| Crystal | Space group | Functional | Formation energy from the elements [eV per atom] |
|---|---|---|---|
| orthorhombic Ag2 Ge1 Hg1 S2 Se2 | No. 42 | HSE06 | -0.29 |
| monoclinic Hf1 Pt2 Si6 Ti1 Zr2 | No. 8 | PBEsol | -0.69 |